Computed values

| Formula | Space group | System | Theory | Remark | Result |
|---|---|---|---|---|---|
| CCHCHCHC adsorbed on Al/Co-terminated CoAl(110) | - | - | rev-vdW-DF2 | - | d_min(C–Co), adsorbate C to surface Co 1.86 angstrom; d_min(C–Al), adsorbate C to surface Al 2.36 angstrom; d_C–C of the adsorbed species 1.40 angstrom; longest intra-adsorbate C-H bond length 1.10 angstrom |
| a-HfO2 with an OH site density of 6.7 sites/nm² | - | reaction O-[C3H9Si]* + MoO2Cl2 → O-MoOCl2(O[C3H9Si])* at a full inhibitor layer of (dimethylamino)trimethylsilane (bound by SiMe3(NMe2) + H* → SiC3H9* + C2H7N; 2.5 per nm²), less one molecule per cell,, lateral cell area: 1.19 nm² | r2SCAN+rVV10 | one patch of a glass that a learned potential made | qB(reacting Si, TS) from Bader charge analysis 2.98 e; qB(reacting Mo, TS) from Bader charge analysis 2.61 e |
| titanium (Ti) | P63/mmc, #194 | random distribution of interstitial oxygen, N_defects/N_sites = 12.0/100 | DFT-PBEsol | - | density of states at the Fermi level 0.83 states/(eV atom) |
| gaseous AlCl2(NMe2) | - | name: dichloro(dimethylamido)aluminium | ωB97M-V without VV10//ωB97X-D3(BJ) | not checked against measurements | α_iso (static, electronic) 12.6 Å3 |
| atomic Cl adsorbed on fluorinated monoclinic ZrO2(-111), with 18.0 F per nm² | - | coverage of 0.75 nm⁻² | r2SCAN+rVV10 | the surface is metastable, as it has a lower form | E_def(surface) 0.22 eV; adsorbate-surface interaction energy relative to the deformed fragments -0.66 eV; nonlocal dispersion component of E_ads -0.18 eV; zero-point vibrational energy difference upon adsorption 0.02 eV; highest normal-mode wavenumber of the adsorbate in the harmonic approximation 137 1/cm |
| one Bi atom on free-standing monolayer 1H-MoSe2 with two neighbouring empty Se columns | - | - | r2SCAN+rVV10 | not checked against measurements; leaving the opening costs more | energy barrier for passing through the monolayer from the landing site 1.94 eV |
| interstitial O in a stack of amorphous SiO2 between W(110) electrodes with 1.8 more O per nm² | - | at interface 2, 8.6 Å from the electrode's outer plane, in amorphous SiO2, 8.8×10¹³ per cm² | DFT (r2SCAN) | one site in one model | defect charge state with EF aligned to the electrode Fermi level -1 e; defect-induced gain in Bader electrons of the electrode -0.38; net Bader charge of the O atom -1.61 e; O–Si bond length, the shortest bond of the O atom 1.58 angstrom |
| [MoO2(OH)2(H2O)] species in an aqueous medium | - | trigonal bipyramidal, spin multiplicity 1 | B3LYP-D4/C-PCM with 12 explicit outer waters | - | average Mo–O(oxo) bond length 1.708 angstrom; average Mo–OH bond length 1.882 angstrom; mean molybdenum–oxygen distance for inner-sphere water ligands 2.468 angstrom; average number of solute–outer water hydrogen bonds with the solute as donor 4; average hydrogen-bond number ⟨NHB⟩ (donor: outer waters, acceptor: solute) 5 |
| amorphous InGaZnO_x (In/Ga/Zn molar ratio 3/1/1) | - | O atom (neighbours Ga at 1.81 Å (which has 4 O), In at 2.07 Å (5 O), In at 2.14 Å (6 O)), sample 2, generated by quenching, no defect introduced, smeared by 1 eV, energy axis anchored to the peak position measured for ZnO | r2SCAN with half a core hole | not checked against measurements; a learned potential made the glass | X-ray absorption cross-section σ at O K-edge peak 1 of 4 1.00 Mb; O K-edge XAS peak cross-section (peak 2 of 4) 1.00 Mb; O K-edge absorption cross section at the 3rd of 4 peaks 0.79 Mb; O K-edge absorption cross section at the 4th of 4 peaks 0.47 Mb |
| c-silicon | - | C(Si)-Cu(i) complex, M_tot = 1 μ_B at q = 0, M_tot = 0 μ_B at q = -1, metastable state at q = 0 | HISS + one-dimensional multiphonon theory with HSE06 coupling | one charge is never the lowest (negative U); the pair isn't bound at some charges; one vibration describes it poorly; such values missed their lab check badly, and real capture can be far faster | direct nonradiative multiphonon electron capture cross section at room temperature, initial charge state 0 2e-14 cm² |
| melt-quenched amorphous InGaZnO4 (quench rate 3 K/ps) | - | H atom (of a hydroxyl; nearest O at 0.988 and 1.77 Å; its O has Zn at 1.97 Å (which has 4 O), Zn at 2.05 Å (4 O), In at 2.23 Å (6 O)) at interstitial H (charge +1; as a hydroxyl; nearest metals In at 2.3 Å, Zn at 2.4 Å, Zn at 2.4 Å, Ga at 2.7 Å and In at 2.8 Å) | LAK on r2SCAN geometries | such values missed their lab check, which had only other elements; a learned potential made the glass; includes a lasting rearrangement of the glass | ²H quadrupole coupling C_Q (eQV_zz/h) 0.222 MHz; quadrupole asymmetry parameter η 0.02 |
| gas-phase dissociative electron attachment e⁻ + BMe3(AsH3) → BMe2(AsH3) + CH3⁻ | - | - | CCSD(T)//ωB97X-D3(BJ) | not checked against measurements | minimum energy thermochemically required for the reaction at 0 K 3.93 eV |
| gas-phase reaction TaCl4(NHMe) → TaHCl4 + HN=CH2 | - | - | ωB97M(2)//PBE0-D3(BJ) | not checked against measurements | ΔH_298K for the reaction 223.3 kJ/mol |
| Cl on O's site in amorphous In-Ga-Zn oxide (In:Ga:Zn = 5:1:3) | - | at an O site originally bonded to Ga at 1.79 Å, Zn at 1.88 Å, In at 2.10 Å, Fermi level at the conduction band minimum, against ½Cl2 and ½O2 | DFT (r2SCAN) | a learned potential made the glass; not checked against measurements; one site in one model | energy of formation for charge state +1 1.62 eV |
| the reaction SiCl3F* → SiCl2F* + Cl* on Ru/Si-terminated CsCl-type RuSi(110) | - | - | RPBE//rev-vdW-DF2 | DFT didn't follow the whole path; the reactant is unbound in this method, so this means little | Ea from the adsorbed reactant 1.07 eV |
| gas-phase dissociative electron attachment e⁻ + 1,4-C6H4F2 → C6H4F⁻ (SMILES Fc1cc[c]cc1) + F | - | parent molecule: 1,4-difluorobenzene | CCSD(T)//ωB97X-D3(BJ) | not checked against measurements | minimum energy thermochemically required for the reaction at 0 K 4.05 eV |
| layered hexagonal (held flat) Al0.75Sc0.25N with Y on 8.33% of the cation sites | - | clamped to the wurtzite phase's (0001) plane at +1% biaxial strain, one quasi-random Al32Sc12Y4N48 cell | r2SCAN+rVV10 | - | Q_Bader(Al), mean 2.51 e; Q_Bader(Y), mean 1.93 e; Q_Bader(Sc), mean 1.86 e; Q_Bader(N), mean -2.30 e |
| Pca2₁ HfO2 with 50% Zr on the cation sites | - | zero stress, one Hf16Zr16O64 special quasirandom structure (SQS) | r2SCAN+rVV10 | - | a lattice parameter 5.250 angstrom; b lattice parameter 5.040 angstrom; c 5.063 angstrom |
| neutral Ga atom interacting with a neutral Tl atom in vacuum | - | for the lowest state found, signed by the polarity of the thallium end | scalar-relativistic r2SCAN | - | μ(R = 2.4 Å) 0.64 D |
| pristine ruthenium (0001) substrate | - | surface Ru atom (bonded to 9 Ru, and to 2 O of the adsorbate; 0.1 Å above the adsorbate-free surface's top heavy atom; one of 2 alike) beside intact adsorbed RuO4, surface coverage 0.99 nm⁻² | RPBE ΔSCF on r2SCAN+rVV10 geometries | its lab check passed, but had no case like this; partly dissociated, with a bond stretched by over 18%; at best metastable, as a reacted form is lower | EB(Ru 3d5/2) (EF = 0, calibrated to one experimental line) 280.22 eV; Ru 3d5/2 BE shift from the substrate signal 0.23 eV |
| otherwise bare NiSi(010) slab (Pnma, with b the smallest lattice parameter) carrying 3.5 H adatoms per nm² | - | lateral cell area of 1.13 nm² | RPBE//r2SCAN+rVV10 | the starting surface has a lower form | E_vac − EF 4.69 eV; change in work function from the unmodified surface 0.14 eV |
| gaseous Ni(SiH3)(acac) | - | acac: acetylacetonate | PBE0-D3(BJ)//ωB97X-D3(BJ) | the singlet is spin-contaminated, so the true gap may be twice this | singlet–triplet energy difference (singlet minus triplet) 38.5 kJ/mol |
| antiparallel HfSe2-on-ZrSe2 bilayer along the AbC AcB → AbC BaC sliding path | - | stacking written from the bottom layer up, anion sites capitalized, lattice mismatch fully accommodated by strain | HSE06-D3(BJ) on r2SCAN+rVV10 geometries | not checked against measurements | change in the vacuum-to-vacuum electric potential difference, top minus bottom -108.3 mV; switchable 2D polarisation (half the magnitude of the change in vertical dipole per unit area) 0.479 pC/m |
| free-standing monolayer WS2 (2H) under 2% biaxial compression | - | - | hybrid DFT (HSE06) | - | theoretical E_gap 2.55 eV |
| cleavage of the Si–O bond by aqueous HF2⁻ in the Si(OH)F2-OSiH3 cluster model of SiO2 | - | no further explicit waters, etchant at 1 mol/L, associative path | DLPNO-CCSD(T)/CBS//B3LYP-D4 plus ωB97M-V/SMD solvation | this method missed its lab check; the change with temperature is unreliable; with so few waters the separated reactants lie too high, so the etchant seems too reactive | log10(k_Eyring/s⁻¹) per bond at 80 °C with 1 mol/L etchant 5.4 |
| an O vacancy with added H near the interface of amorphous SiO2 on amorphous InGaZnO4 (model 2) | - | 3.2 Å into the amorphous InGaZnO4 from interface 1 | hybrid DFT (HSE06) | one site in one model; a metastable level; the passivant doesn't stay bonded at the defect; includes a wider rearrangement of the stack; this method missed its lab check | thermodynamic charge-state transition energy (+2/+1) measured from the valence band top of amorphous InGaZnO4 1.35 eV |
| tetragonal (P42/nmc) phase of HfO2 doped with Ba on 6.25% of cation sites, with 3.12% of the O sites vacant for charge compensation | - | zero stress, one Hf30Ba2O62 special quasirandom structure (SQS) | r2SCAN+rVV10 | not checked against measurements; the tetragonal cell is distorted, and is tetragonal only on average | ⟨ε∞⟩ 4.67 |
| LiNbO3-type lithium tantalate | - | point defect Ar(i), best-case growth conditions for incorporation, μ_Ar = 0 eV with the elemental standard state as zero | r2SCAN with HSE06 band edges | a lower state may be missing; not checked against measurements | energy of formation for net charge +1 with the electron chemical potential at the VBM 3.28 eV |
| aqueous conversion of [La(C2H4NO2)(H2O)8]²⁺ (tricapped trigonal prismatic, singlet, ligand bound by 1 carboxyl O) to [La(C2H4NO2)(H2O)6]²⁺ (dodecahedral, singlet, ligand bound by 1 amine N and 1 carboxyl O) | - | balanced by liquid water; ligand, in any protonation state: glycinate | r2SCAN-D4/SMD//B3LYP-D4 with no outer waters | not checked against measurements | standard free energy change ΔG° at 25 °C 1.8 kJ/mol |
| amorphous In-Zn-O with In:Zn = 1:3 | - | In atom (with a share of the trapped electrons; neighbours O at 2.18, 2.21, 2.24 and 2.30 Å; nearest metal Zn at 2.70 Å; 3.6 Å from the defect) at interstitial H (charge -1; as a hydroxyl; nearest metals Zn at 2.3 Å, Zn at 2.4 Å, Zn at 2.5 Å, Zn at 2.7 Å and Zn at 2.9 Å) | r2SCAN ΔSCF | not checked against measurements; a learned potential made the glass; it may ionize in a larger cell; metals trap two of the electrons, and in HSE06 such forms are almost never as stable as charge +1; includes a lasting rearrangement of the glass; without the cell's charged background, about 0.2 eV higher per unit of positive charge | In 3d XPS binding energy shift vs. the mean over In atoms in the defect-free film -0.59 eV |
| gaseous Zr(NH2)⁺ | - | triplet, cation of: amidozirconium | B2GP-PLYP-D3(BJ)//ωB97X-D3(BJ) | the singlet is spin-contaminated, so the true gap is probably about twice this | triplet-to-singlet electronic energy change 0.22 eV |
| amorphous InGaZnO_x (In/Ga/Zn molar ratio 4/1/1) | - | H atom (of a hydroxyl; nearest O at 0.978 and 1.96 Å; its O has In at 2.13 Å (which has 5 O), In at 2.25 Å (6 O), In at 2.53 Å (6 O)) at interstitial H (charge +1; as a hydroxyl; nearest metals In at 2.4 Å, In at 2.6 Å, In at 2.7 Å, Zn at 2.7 Å and In at 3.1 Å) | HSE06 on r2SCAN geometries | such values missed their lab check, which had only other elements; a learned potential made the glass | ²H quadrupole coupling C_Q (eQV_zz/h) 0.261 MHz; quadrupole asymmetry parameter η 0.04 |